First-principles data

Crystal & Symmetry & Case & Functional & Result \\
\hline
Cr2SiO4 & P42/mcm & bands: r2scan & constrained RPA (on r2SCAN's bands without spin) & on-site Coulomb repulsion U in the frontier d bands from constrained RPA 5.4 eV; J$_H$ (cRPA, frontier d bands) 0.49 eV; correlation strength U/W of the frontier d bands from constrained RPA 1.36; ion-to-ion electron-transfer cost over the orbitals' spread due to hopping 2.07 \\
LaTiRuO$_6$ & P312, No. 149 & bands: r2scan & constrained RPA (on r2SCAN's bands without spin) & on-site Coulomb repulsion U in the frontier d bands from constrained RPA 2.5 eV; J$_H$ (cRPA, frontier d bands) 0.23 eV; correlation strength U/W of the frontier d bands from constrained RPA 3.01; ion-to-ion electron-transfer cost over the orbitals' spread due to hopping 4.35 \\
Na2Co(CO3)2 & R-3 & bands: r2scan & constrained RPA (on r2SCAN's bands without spin) & on-site Coulomb repulsion U in the frontier d bands from constrained RPA 5.8 eV; J$_H$ (cRPA, frontier d bands) 0.57 eV; correlation strength U/W of the frontier d bands from constrained RPA 2.72; ion-to-ion electron-transfer cost over the orbitals' spread due to hopping 8.04 \\
CuZnO$_2$ & C2/m, No. 12 & bands: r2scan & constrained RPA (on r2SCAN's bands without spin) & on-site Coulomb repulsion U in the frontier d bands from constrained RPA 2.5 eV; correlation strength U/W of the frontier d bands from constrained RPA 1.85; ion-to-ion electron-transfer cost over the orbitals' spread due to hopping 2.34 \\
Na2RuSbO6 & R-3 & bands: r2scan & constrained RPA (on r2SCAN's bands without spin) & on-site Coulomb repulsion U in the frontier d bands from constrained RPA 3.3 eV; J$_H$ (cRPA, frontier d bands) 0.26 eV; correlation strength U/W of the frontier d bands from constrained RPA 1.40; ion-to-ion electron-transfer cost over the orbitals' spread due to hopping 1.65 \\
VOI & Pmmn, No. 59 & bands: r2scan & constrained RPA (on r2SCAN's bands without spin) & on-site Coulomb repulsion U in the frontier d bands from constrained RPA 3.0 eV; J$_H$ (cRPA, frontier d bands) 0.41 eV; correlation strength U/W of the frontier d bands from constrained RPA 1.32; ion-to-ion electron-transfer cost over the orbitals' spread due to hopping 1.53 \\